Zn8SeTe7 (space group P3m1), -2% biaxial strain in the (10-10) plane
functional: PBEsol
remark: without LO-TO splitting
highest Γ-point phonon frequency: 231 cm⁻¹

CsRbCaH4 (space group No. 107)
functional: PBEsol
Debye temperature from elastic constants: 243.3 K

RbFeF6 (space group No. 166), keeping the RbRuF6 lattice
functional: r2SCAN
maximum local spin moment: 2.413 Bohr magnetons

Be3MgTe4 (space group No. 215)
functional: HSE06
remark: without LO-TO splitting
highest Γ-point phonon frequency: 487 cm⁻¹

LiIrSSe (space group No. 160)
functional: HSE06
calculated lowest direct band-gap energy E_dir: 1.943 eV

Sc2AsSe (space group P4/mmm)
functional: r2SCAN
a-axis lattice constant: 3.870 Å
c-axis length: 5.465 Å
calculated density: 4.947 g cm⁻³
average nearest-neighbor distance ⟨dNN⟩: 2.733 Å

Cu2InScO4 (space group No. 12)
functional: LC-ωPBE+SOC
calculated band-gap energy: 8.03 eV

MgY4Se7 (space group No. 8)
functional: PBEsol
lowest ω_opt(Γ) (< 0 if imaginary): 41.66 cm⁻¹

CaYAgSSe2 (space group No. 63)
functional: LDA
calculated band-gap energy: 1.34 eV

Zn4STe3 (space group No. 160)
functional: HSE06
calculated lowest direct band-gap energy E_dir: 1.387 eV

2H-WSe2 (space group No. 194)
functional: evGW@r²SCAN
calculated band-gap energy: 1.53 eV
experimental value: band gap 1.2 eV (n-type)

BaCaCdAs2 (space group Cmc21), on the lattice of BaCaCdSb2
functional: GLLB-SC
calculated band-gap energy: 0.94 eV